Simulation summary

| Compound | Case | Theory | Remark | Peak cross-section of the O K-edge absorption (1st of 3 peaks) [Mb] | Peak cross-section of the O K-edge absorption (2nd of 3 peaks) [Mb] | Peak cross-section of the O K-edge absorption (3rd of 3 peaks) [Mb] |
|---|---|---|---|---|---|---|
| amorphous oxide with a metal composition of In:Ga:Zn = 2:3:1 | O atom (neighbours Ga at 1.90 Å (which has 3 O), In at 2.15 Å (6 O), In at 2.20 Å (5 O); 3.25 Å from the defect) at an O vacancy (charge 0; the missing O was bonded to 2 Ga and 1 Zn; nearest metals Ga at 1.6 Å, Ga at 1.7 Å, Zn at 2.7 Å, Ga at 3.4 Å and Zn at 3.5 Å), smeared by 1 eV, energy axis anchored to the peak position measured for ZnO | r²SCAN with a full core hole | not checked against measurements; a learned potential made the glass | 0.95 | 1.05 | 0.42 |